KMnCl3·2H2O (P-1); r2SCAN+U; mean Bader basin volume (K) 21.6 Å³; mean Bader basin volume (Mn) 10.9 Å³; mean Bader basin volume (O) 18.0 Å³; mean Bader basin volume (H) 2.2 Å³; mean Bader basin volume (Cl) 32.8 Å³
hexagonal intermetallic DyPdTl (P-62m); r2SCAN; nearest neighbours (Pd–Tl) 2.81 Å; nearest neighbours (Dy–Pd) 3.03 Å
monoclinic copper manganese sulfide CuMnS4 (P2_1/c); r2SCAN; mean Bader charge (Cu) 0.67 e; mean Bader charge (Mn) 1.27 e; mean Bader charge (S) -0.49 e
tetragonal thulium osmium silicide TmOs2Si2 (I4/mmm); r2SCAN; bulk modulus 186 GPa